sX-LDA predicts that the (100) surface of RaCd2P2 (I4/mmm) (8.5 Å film) (remark: doubtful: the gap is so narrow that the bands may be crossed or inverted) has a computed min. direct gap of 0.135 eV. PBEsol gives a Cl dopant on a Se site (next to 1 Cd and 3 Zn) in ordered Cd<sub>0.5</sub>Zn<sub>0.5</sub>Se (C2) (substituted fraction x = 1/18) a ΔE<sub>sub</sub> of 0.67 eV. MS0 gives the (10-11) facet of Y<sub>2</sub>Se<sub>3</sub> (yttrium(III) selenide) (R-3c) (5.9-Å-thick slab) (remark: doubtful: it includes the strain energy of another functional's geometry) a surface formation energy of 0.57 J m-2. PBEsol gives a neutral vacant Ag site (next to 6 Ag and 6 Al) in Ag<sub>5</sub>Al<sub>4</sub> (I4/mmm) (supercell of 27 atoms) a near-Fermi-level density of states (DOS, window half-width ≈ 0.4 eV) of 0.346 states/eV per atom. PBEsol predicts that a (001) film of VSiO3 (about 10 Å thick (on the ordered crystal's own axes)) (remark: not the ground state) has an a of 6.489 Å, a lattice constant b of 6.489 Å, an avg. NN distance r<sub>NN</sub> of 1.716 Å and a thickness d from the bottommost to the topmost atom of 8.273 Å. r²SCAN predicts that the (10-10) surface of La3AgAl3Ge2 (P-62m) (6.3 Å film) has an avg. NN distance r<sub>NN</sub> of 2.811 Å, a vertical distance between the film's topmost and bottommost nuclei of 5.296 Å and a minimum atomic pair distance r<sub>min</sub> of 2.639 Å. rev-vdW-DF2 gives a S dopant on a N site in cubic antiperovskite copper palladium nitride (substituted fraction x = 1/8) (remark: doubtful: it includes the strain energy of another functional's geometry) a ΔE<sub>sub</sub> of 1.09 eV. HSE06 predicts that Te substituting for Mo in cubic perovskite BaMoO3 (Pm-3m) (12.5% Te) (remark: doubtful: the cell's symmetry or starting geometry may have kept it from a lower structure) has a near-Fermi-level density of states (DOS, window half-width ≈ 0.4 eV) of 0.239 states/eV per atom. r2SCAN+rVV10 gives Ge<sub>2</sub>SnCl<sub>8</sub> (C2/m) a mean Cl NN distance of 2.423 Å. PET-OMAD-S (machine-learned potential) gives ordered Hf<sub>0.25</sub>Ti<sub>0.75</sub>TaSi (Amm2) an arithmetic mean of the Voigt and Reuss shear moduli of 46.72 GPa, a VRH Young's modulus of 127.5 GPa, a highest phonon frequency at q = 0 for the cell used in the calculation of 396.1 cm⁻¹, a mixing enthalpy with respect to I4/mmm TiTaSi and I4/mmm HfTaSi of 8.123 meV atom⁻¹, a Poisson's ratio ν<sub>H</sub> in the Hill approximation of 0.364 and a polycrystalline longitudinal elastic wave velocity v<sub>l</sub> of 4.757 km s⁻¹. PBEsol gives the (10-10) surface of Hf3PtCu2Zn3 (P-62m) (5.9 Å film) a work function of 3.78 eV. HSE06 gives fcc gold (0001) (9.8-Å-thick slab) (remark: doubtful: it includes the strain energy of another functional's geometry) a surface formation energy of 0.80 J m-2. In the lab, Au (Fm-3m) shows a mean surface energy of 1.41 J/m² (near melting point). PBEsol predicts that CoCuAl<sub>2</sub> (Cmme) has a formation enthalpy of -0.41 eV atom⁻¹. HSE06 gives Ag<sub>2</sub>SnSe<sub>2</sub>Te (0 1 0) (Cmc2<sub>1</sub>) (11.3-Å-thick slab) a surface formation energy of 0.19 J m-2. r2SCAN+SOC gives a neutral vacant La site in La<sub>2</sub>Ag<sub>4</sub>ZnGa<sub>3</sub> (P-4m2) (supercell of 30 atoms) a near-Fermi-level density of states (DOS, window half-width ≈ 0.4 eV) of 0.577 states/eV per atom. PBEsol+DMFT gives MnGaAl (P4<sub>2</sub>/mmc) a long-time d-shell moment in the paramagnet (maximum over sites) of 1.411 μ_B and a largest instantaneous d-shell magnetic moment of 2.341 μ_B.